Computed values

Q: What does DFT-PBEsol give for SnPb2CGe2 in I-4m2, No. 119?
A: The E_form is 0.71 eV/atom.

Q: What does DFT-r2SCAN give for layered hexagonal AlN ((10-10) plane strained biaxially by +1.5%, remaining dimensions unchanged)?
A: The E_strain is 6.523 meV/atom and the direction-averaged in-plane stress σip (positive for tension) is 6.947 GPa.

Task: estimate the rev-vdW-DF2 result for GeSb2Te4 in R3m, No. 160 (under uniaxial strain of -3% in the [1-100] direction).
Answer: lattice parameter a 4.193 Å, lattice parameter c 41.74 Å, calculated density 6.355 g/cm³, nearest-neighbor distance averaged over all atoms 2.965 Å, shortest Te–neighbor distance in the first coordination shell 2.812 Å and maximum distance from Te to its first-shell neighbors 3.246 Å
As measured, unstrained GeSb2Te4 (stable, layered, R-3m) has a density of 6.467 g/cm³ (calculated from lattice parameters).

Task: estimate the PBE+D3(BJ) result for Ga4TeSeS2 in P3m1, No. 156 ((0001) in-plane biaxial strain of +0.8%).
Answer: E_strain 0.943 meV/atom and direction-averaged in-plane stress σip (positive for tension) 0.858 GPa

Q: What does optB88-vdW give for FeRhPtAl in Pmmm, No. 47 (at 1.5 GPa)?
A: The volume is 14.1 Å3/atom.

Task: estimate the LAK result for tetragonal Ruddlesden-Popper Sr3Hf2O7.
Answer: direction-averaged hole mass mh (harmonic mean) 1.436 mₑ

Q: What does mBJ give for TiYSc2O6 in R32, No. 155 (at 5 GPa)?
A: The computed bandgap energy is 2.16 eV.

Q: What does DFT-PBE give for Nb2Co21B6 in Fm-3m?
A: The volume is 10.0 Å3/atom.